Simulation summary

crystal; symmetry; method; formation energy [eV/atom]; experimental value
KYSiSe4; C2/m; r2SCAN+rVV10; -1.36; -
SiO₂ (silicon(IV) oxide); No. 6; PBE; -2.74; SiO2 (phase not stated): formation enthalpy -911 kJ/mol (298 K, crystalline)
Co₃PdF₁₂; No. 15; r2SCAN+U; -1.96; -
NaGeAsO₅; No. 55; r²SCAN; -1.61; -
Ca₂Pd₉B₆; No. 191; r²SCAN; -0.28; -
Mn4O3Se; P-4m2; r2SCAN+rVV10; -1.63; -
TlBaLaWO₆; No. 216; r²SCAN; -2.70; -
TlHgO₂Cl; No. 12; HSE06; -0.48; -
NiCr(BO₃)₂; No. 1; r2SCAN+U; -2.12; -
Ca₅MgPb₃; No. 156; r²SCAN; -0.62; -
PtBe₃; No. 223; PBE; -0.39; -
NbSe₂Cl₂; No. 12; r²SCAN; -1.13; -